DFT results

Cs2SnPbBr6 in P4/m by LDA (remark: doubtful: it includes the strain energy of another functional's geometry) => excess enthalpy over a mechanical mixture of P4/mbm CsPbBr3 and P4/mbm CsSnBr3 0.900 meV per atom